First-principles data

formula, space group, functional, remark, energy of mixing from KYIn2Cl6 and KYIn2I6 in the R3 structure [meV/atom]
KYIn2I3Cl3, P1, BEEF-vdW, doubtful: the cell and its end members may not have kept one structure, 1.330
KYIn₂I₅Cl, P1, BEEF-vdW, -, 1.610
KYIn₂I₂Cl₄, P1, PBEsol, doubtful: the cell and its end members may not have kept one structure, 4.424